First-principles data

When half-Heusler FeTeTi is calculated with PBEsol, the shear modulus of elasticity is 81 GPa and the Young's modulus of elasticity is 209 GPa.
We ran HSE06 on YAlO3 [Pnma] and found that its magnetic moment is 0.0 μB/atom.
When the (120) face of Ge4Lu4Mg [Pnma, orthorhombic] is calculated with r2SCAN, the specific surface energy is 1.2 J/m2.
When Sr3GaN3 [P63/m] (temperature: 900, bands: hse06, carriers: holes, doping: 19) is calculated with perturbation theory (r2SCAN), the electronic dielectric constant supplied to AMSET is 6.1.
When K2Fe4O7 [P-31m] is calculated with r2SCAN+U, the K0 is 126 GPa.
When BeCu2GeTe4 [I-4, tetragonal] is calculated with HSE06, the calculated E_gap is 0.7 eV.
We ran r2SCAN+U on huntite-type B4Fe3NdO12 (remark: 4f moments left out) and found that its maximum local magnetic moment is 4.03 μB, its magnetization is 0.00 T and its energy of the lowest non-ferromagnetic order relative to the ferromagnetic state is -20 meV per magnetic atom.
When the (100) surface of Ca3Sn2O7 [Cmc21] is calculated with r2SCAN, the ionization potential (IP) is 4.9 eV.
When CuPt (rhombohedral mineral, R-3m) is measured, the density is 15.63 g/cm³ (calculated from X-ray cell). We ran r2SCAN+rVV10 on L1₁-ordered CuPt and found that its volumetric mass density is 15.96 g/cm^3, its E_hull (compound itself excluded from the hull) is -23 meV atom⁻¹, its energy of cohesion is 5.30 eV per atom and its N(EF) is 0.38 per eV per atom.
We ran Boltzmann equation in the hybrid HSE06 on Th2(CN2)N2 [P-3m1] (temperature: 300) and found that its HSE06 lattice thermal conductivity κ_lat at 300 K, averaged over x, y and z is 8.7 W/m·K, its lowest directional lattice thermal conductivity at 300 K from the Boltzmann transport equation with HSE06 is 4.88 W/m·K, its lattice thermal conductivity anisotropy ratio κ_max/κ_min at 300 K (BTE, HSE06) is 2.17, its average phonon broadening relative to mode frequency at 300 K from the BTE with the HSE06 hybrid functional is 3.00 % and its proportion of lattice thermal conductivity due to interband phonon tunnelling at 300 K (Boltzmann transport, HSE06) is 4.00 %.
We ran r2SCAN on Mg3Se2Te [Cc, monoclinic] and found that its volumetric mass density is 3.47 g/cm^3, its E_hull (compound itself excluded from the hull) is 16 meV atom⁻¹ and its energy of cohesion is 3.40 eV per atom.
We ran HSE06 on CdInPS [R3m, rhombohedral] and found that its magnetic moment is 0.0 μB/atom.
We ran r2SCAN+rVV10 on the (11-20) surface of GeSb2Te4 [R3m] and found that its specific surface energy is 0.5 J/m2.
We ran r2SCAN on Li4Pd3Sc [Immm, orthorhombic] and found that its electron–phonon coupling constant times mean square phonon energy in r2SCAN is 134 meV² and its electron-phonon-coupling-weighted log-average phonon energy is 11.7 meV.
When the (115) surface of Ta2Pd [Fmmm] is calculated with r2SCAN, the vacuum work function is 4.3 eV.
We ran r2SCAN on the (20-21) face of ErPm3 [P6_3/mmc, hexagonal] and found that its vacuum work function is 3.0 eV.
We ran r2SCAN on the (010) surface of SrZn4Ge2 [Cmmm] and found that its specific surface energy is 0.8 J/m2.
We ran Boltzmann equation in PET-OMat, on a structure that the potential relaxed and DFT didn't on alpha-Cu3V2O8 [P-1] (temperature: 300) and found that its MLIP-BTE average phonon linewidth normalized by frequency at 300 K is 2.40 %, its κC/(κP + κC) at 300 K (phonon BTE, ML potential) is 7.25 %, its 4ph share of the total scattering rate of heat-carrying phonons at 300 K (phonon BTE with an ML potential) is 9.1 % and its Λ50 at 300 K (phonon BTE, MLIP) is 23.5 nm.
When CdPb3Se4 [R-3m, rhombohedral] (temperature: 600, bands: hse06, doping: 19) is calculated with Boltzmann transport in two models of scattering (r2SCAN's bands fitted to HSE06's, with spin-orbit coupling), the dual-sign Seebeck coefficient at 600 K is 0.0 μV K⁻¹.
We ran Boltzmann equation in PET-MAD, on a structure that the potential relaxed and DFT didn't on Hf2Lu2O7 [C2/m, monoclinic] (temperature: 300) and found that its MLIP-BTE average phonon linewidth normalized by frequency at 300 K is 8.48 %.
As measured, AlCHf2 (P63/mmc) has a density of 9.94 g/cm³ (theoretical density from lattice parameters). When MAX-phase AlCHf2 is calculated with r2SCAN, the volumetric mass density is 9.93 g/cm^3, the E_hull (compound itself excluded from the hull) is 22 meV atom⁻¹ and the N(EF) is 0.27 per eV per atom.
We ran r2SCAN on the (102) face of Cd4S2SeTe [I-42m, tetragonal] and found that its ionization potential (IP) is 5.9 eV.
We ran Boltzmann equation in r2SCAN+rVV10 on Sc2GeTe4 [C2/m] (temperature: 300) and found that its average κL at 300 K (BTE, r2SCAN) is 1.45 W/m·K, its r2SCAN BTE phonon thermal conductivity κph in the direction of poorest heat conduction at 300 K is 1.06 W/m·K, its anisotropy factor κ_lat(max)/κ_lat(min) at T = 300 K from the BTE with the r2SCAN meta-GGA is 1.80, its mean relative phonon linewidth at 300 K (BTE, r2SCAN) is 4.14 % and its off-diagonal fraction κOD/κL at 300 K (BTE, r2SCAN) is 12.07 %.
When Pr3SbTe2 [Immm, orthorhombic] is calculated with r2SCAN+rVV10, the volumetric mass density is 6.76 g/cm^3, the E_hull (compound itself excluded from the hull) is -3 meV atom⁻¹ and the N(EF) is 0.48 per eV per atom.